First-principles data

According to r2SCAN, Ca2TiIr3Ge4 (P-4m2) has a first-neighbor distance r(Ir–Ge) of 2.46 Å, a first-neighbor distance r(Ti–Ge) of 2.58 Å and a first-neighbor distance r(Ca–Ge) of 3.13 Å.
At the r2SCAN level, monoclinic V2S3 (P21/m) shows an E(VB) − E(VB−1) in the spin channel of the valence-band maximum of 0.19 eV.
According to r2SCAN, alpha-uranophane (CaU2Si2O10(OH)2·5H2O) has a formation enthalpy of -2.1 eV/atom.
According to r2SCAN, monoclinic Ca2CuIrO6 (P21/c) has a Fermi-level density of states g(EF) in the presence of SOC of 0.11 per eV per atom and a cohesive energy Ec including the spin-orbit interaction of 4.98 eV/atom.